| Compound | Space group | System | Method | Remark | Result | experimental value |
|---|---|---|---|---|---|---|
| Ba2CeSnO6 | Fm-3m, no. 225 | - | DFT-HSE06 | doubtful | hole effective mass (harmonic mean over directions) 1.567 mₑ | - |
| HfTi2SnS8 | P3m1 | at 3 GPa | B3PW91 | - | computed Eg (direct) 1.528 eV | - |
| 2H delafossite cuprous chromite | - | - | DFT (LDA) | - | computed Eg 0.86 eV | CuCrO2 (R-3m): band gap 3.2 eV |
| Ta5WRu4 | P4/mmm, no. 123 | - | MS1 | - | density of states N(E) averaged over approximately EF ± 0.2 eV 0.988 states/eV per atom | - |
| Ti4N5 | C2/m, no. 12 | - | DFT-PBEsol | - | density of states N(E) averaged over approximately EF ± 0.2 eV 0.215 states/eV per atom | - |
| Co2PtCu2 | R-3m, no. 166 | - | DFT-PBEsol | - | formation energy per atom 0.10 eV per atom | - |
| Ag2UF6 | P-62m, no. 189 | - | GAM | - | isotropic shear modulus μ (Hill approximation) 12.69 GPa; E_VRH 35.57 GPa; max. atomic spin moment ms 2.007 μ_B; VRH Poisson's ratio 0.402; polycrystalline longitudinal sound velocity 3.318 km s⁻¹; polycrystalline transverse sound velocity 1.345 km s⁻¹ | - |
| Mn2NiMoO6 | R3 | at 6 GPa | DFT-r2SCAN | doubtful | volumetric strain -2.939 % | - |
| KP3O8 | C2/m, no. 12 | - | DFT-PBEsol | without LO-TO splitting | top zone-centre optical mode 1261 cm⁻¹ | - |
| TiCo | Pm-3m | -2.4% uniaxial strain along [111] | vdW-DF | doubtful | magnetic moment 0.37 μ_B/atom | - |
| Na3VTe4 | R3m, no. 160 | at 3 GPa | MACE-MPA-0+D3(BJ) (machine-learned potential) | - | volume per atom 25.8 A^3/atom | - |
| C2N2Te3 | Pnma, no. 62 | +1.2% (100) biaxial strain | r²SCAN+D3(BJ) | - | volume per atom 25.9 A^3/atom | - |
| Nb2Ir2GaBi | I-42d, no. 122 | - | DFT-r2SCAN | doubtful | average electron effective mass 0.28 mₑ | - |
| Rh2ZnAuBi8 | I4/mmm, no. 139 | - | PET-OMat-S (machine-learned potential) | without LO-TO splitting | top zone-centre optical mode 120 cm⁻¹ | - |
| La3Pt2Ge2 | Immm, no. 71 | - | DFT-PBEsol | without LO-TO splitting | top zone-centre optical mode 210 cm⁻¹ | - |
| Ti4CoCu3 | I4mm, no. 107 | -0.8% (001) biaxial strain | DFT-r2SCAN | - | a 4.276 Å; c-axis lattice parameter 12.05 Å; ρ_calc 6.647 g/cm³; average nearest-neighbor distance 2.515 Å; shortest center-to-vertex distance in the Co coordination polyhedron 2.489 Å; longest center-to-vertex distance in the Co coordination polyhedron 3.053 Å | - |